DFT results

Within DFT (r2SCAN), the (111) face of TbAg8Al4 in I4/mmm is found to have a specific surface energy of 1.17 J m⁻². The (001) surface plane of ordered Hf<sub>2</sub>In<sub>2.5</sub>Al<sub>0.5</sub> in C2/m was studied in r2SCAN+rVV10, where its specific surface energy equals 1.03 J m⁻².